Calculated properties

Sc-Ni-Ag compound Sc2NiAg (space group P4/mmm, no. 123) by r2SCAN → rms electron velocity at the Fermi level 5.27 10⁵ m/s, a-axis plasma energy ħω_p 5.46 eV, unscreened plasma frequency along b 5.46 eV, ωp (E ∥ c) 5.39 eV